Simulation summary

1. InAl$_{5}$ [C2/m], +4.5% uniaxial strain along [001], other dimensions held: GGA-PBEsol theoretical band gap 0.00 eV
2. Sc$_{2}$GaN$_{3}$ [Immm]: GGA-PBE density 5.061 g/cm³, mean distance to the nearest neighbour 2.193 Å, lattice constant a 3.143 Å, lattice constant b 4.515 Å, lattice constant c 9.324 Å, mean distance from the Ga site to its 6 nearest neighbours 2.207 Å
3. AlVC2 [P3m1], +2% biaxial strain in the (0001) plane: PET-OMat-S (machine-learned potential) volume 11.5 Å³ per atom
4. A-La$_{2}$O$_{3}$, +1.5% uniaxial strain along [1-100]: MACE-MPA-0 (machine-learned potential) energy relative to the unstrained cell 0.615 meV/atom, uniaxial stress, positive in tension 0.791 GPa